Formula	Symmetry	System	Method	Remark	Minimum optical phonon frequency ω_min at the Γ point (imaginary modes negative) [cm-1]
tetragonal Co₃Ru₂	P4/mmm, No. 123	-	MACE-MPA-0 (machine-learned potential)	-	67.23
tetragonal Nb₂Rh₂GaBi	I4̄2d, No. 122	-	HSE12s	-	88.36
MgZr2Mo	P4/mmm	-	SOGGA11	doubtful: it relaxed to a cell whose proportions differ from the given one's by over 8%	59.65
trigonal Ni₂Cu₂In₅Bi	P3m1, No. 156	-	SevenNet-l3i5 (machine-learned potential)	-	35.14
hexagonal vanadium diboride	-	-	r²SCAN	-	478.2
MnAg3	I4/mmm	-	r²SCAN	not the ground state	79.65
cubic TiMnIrGe	F4̄3m, No. 216	-	MACE-MPA-0+D3(BJ) (machine-learned potential)	-	176.8
tetragonal Cu₂LaYS₄	I4̄m2, No. 119	-	PET-MAD-S 1.6 (machine-learned potential)	-	-124.2
orthorhombic SrSn₂Te₃	Immm, No. 71	-	PET-OMat-S (machine-learned potential)	-	-38.91
orthorhombic titanium monosilicide	Cmmm, No. 65	-	PBEsol	-	150.6
cubic TiV₄Nb	F4̄3m, No. 216	-	HSE06	-	-93.92
ScPt6Ag	P4/mmm	-	SevenNet-l3i5 (machine-learned potential)	-	73.97
rhombohedral MgSiCl₆	R3̄, No. 148	-	PET-MAD-S 1.6 (machine-learned potential)	-	126.4
V2Se3	P-31c	-	PET-OMat-S (machine-learned potential)	-	-106.0
dithallium oxide	-	ultrathin sheet	optB88-vdW	-	43.78
cubic Cs₃LuF₆	Fm3̄m, No. 225	-	PET-MAD-S 1.6 (machine-learned potential)	-	-84.92